LiMgAs [F-43m]
functional: r2SCAN
average volume per atom: 19.5 Å^3/atom